According to r²SCAN+rVV10, an isolated slab with 5 metal-atom layers built from bulk P42/nmc ZrO2 in the (101) orientation (top and bottom surfaces each with 3 HCl added per 45 Å², Miller indices of the 3.6 × 3.6 × 5.2 Å cell) (remark: not checked against measurements) has a cation interlayer distance d_1,2, counted from the surface and averaged over the two sides of the slab of 3.056 Å and a cation interlayer distance d_2,3, counted from the surface and averaged over the two sides of the slab of 3.002 Å.
At the r²SCAN+rVV10 level, free-standing α-Al2O3 in the corundum structure (R-3c, (11-20) slab, thickness = 6 cation layers) (pristine surface, indexed using lattice parameters 4.8, 4.8 and 13.0 Å) (remark: not checked against measurements) shows a cation interlayer distance d_1,2, counted from the surface and averaged over the two sides of the slab of 2.358 Å, a cation interlayer distance d_2,3, counted from the surface and averaged over the two sides of the slab of 2.381 Å and a cation interlayer distance d_3,4, counted from the surface and averaged over the two sides of the slab of 2.375 Å.
According to r²SCAN+rVV10, a free-standing (-111) film of 5 cation layers cut from monoclinic (P21/c) HfO2 (with 2 × (O replaced by 2 F) on each face per 44 Å² cell) (remark: not checked against measurements) has a cation interlayer distance d_1,2, counted from the surface and averaged over the two sides of the slab of 3.142 Å and a cation interlayer distance d_2,3, counted from the surface and averaged over the two sides of the slab of 3.140 Å.
According to r²SCAN+rVV10, an isolated slab with 6 metal-atom layers built from bulk P42/nmc Hf0.5Zr0.5O2 in the (101) orientation (2 H2O adsorbed on each side of the slab per 45 Å² cell, Hf and Zr on alternating planes, indexed to a 3.6 × 3.6 × 5.2 Å bulk cell) (remark: not checked against measurements; sensitive to the arrangement of H) has an interlayer separation Δz between cation planes 1 and 2 (plane 1 on the higher-vacuum-level side) of 3.026 Å, an interlayer separation Δz between cation planes 2 and 3 (plane 1 on the higher-vacuum-level side) of 2.969 Å, an interlayer separation Δz between cation planes 3 and 4 (plane 1 on the higher-vacuum-level side) of 2.960 Å, an interlayer separation Δz between cation planes 4 and 5 (plane 1 on the higher-vacuum-level side) of 2.967 Å and an interlayer separation Δz between cation planes 5 and 6 (plane 1 on the higher-vacuum-level side) of 3.030 Å.
According to r²SCAN+rVV10, a freestanding anatase-phase (I41/amd) TiO2 nanosheet with (001) faces and 6 cation layers (εxx = εyy = +2%, clean slab) (remark: not checked against measurements) has a cation interlayer distance d_1,2, counted from the surface and averaged over the two sides of the slab of 2.251 Å, a cation interlayer distance d_2,3, counted from the surface and averaged over the two sides of the slab of 2.331 Å and a cation interlayer distance d_3,4, counted from the surface and averaged over the two sides of the slab of 2.319 Å.
At the r²SCAN+rVV10 level, a free-standing wurtzite (P6_3mc) ZnO(11-20) slab with 8 cation layers (adsorbate-free) (remark: not checked against measurements) shows a cation interlayer distance d_1,2, counted from the surface and averaged over the two sides of the slab of 1.335 Å, a cation interlayer distance d_2,3, counted from the surface and averaged over the two sides of the slab of 1.694 Å, a cation interlayer distance d_3,4, counted from the surface and averaged over the two sides of the slab of 1.581 Å and a cation interlayer distance d_4,5, counted from the surface and averaged over the two sides of the slab of 1.644 Å.
According to r²SCAN+rVV10, a free-standing wurtzite (P6_3mc) AlN(11-20) slab with 10 cation layers (after adsorption of 1 NH3 per 27 Å² on each of the two surfaces) (remark: not checked against measurements) has a cation interlayer distance d_1,2, counted from the surface and averaged over the two sides of the slab of 1.466 Å, a cation interlayer distance d_2,3, counted from the surface and averaged over the two sides of the slab of 1.569 Å, a cation interlayer distance d_3,4, counted from the surface and averaged over the two sides of the slab of 1.547 Å, a cation interlayer distance d_4,5, counted from the surface and averaged over the two sides of the slab of 1.552 Å and a cation interlayer distance d_5,6, counted from the surface and averaged over the two sides of the slab of 1.551 Å.